Calculated properties

B3LYP-D4/C-PCM run on hydrolysis TS of the Ti-O bond in the TiO2 cluster model Ti(OH)F2-OTi(OH)3, solvated in water, 3 further explicit waters, in pure water, hydrolysis; at this point: Ti-O breaks finished: Ti-O distance (bond to the leaving group) = 3.105 Å, magnitude of the imaginary frequency = 92 cm-1
B3LYP-D4/C-PCM run on first transition state (TS1) along the pathway by which HBr breaks the Ti–O bond of Ti(OH)3-OTi(OH)3 (a cluster representing TiO2) in water, 3 further explicit waters, etchant at 1 mol/L, its parts already together, a path on which the metal first binds the new group; at this point: Ti-Br forms finished: Ti-O distance (bond to the leaving group) = 1.894 Å, magnitude of the imaginary frequency = 57 cm-1, Ti-Br distance (forming bond) = 3.245 Å, angle between the forming bond and the bond to the leaving group = 81 degrees
B3LYP-D4/C-PCM run on Ti(OH)F2-OTi(OH)3 + H2O2 (aq), TS3 of Ti-O cleavage, TiO2 cluster model, O-O bond of H2O2 preserved, 3 further explicit waters, etchant at 1 mol/L, a path on which the metal first binds the new group; at this point: 2 H transfers finished: Ti-O distance (bond to the leaving group) = 1.759 Å, magnitude of the imaginary frequency = 450 cm-1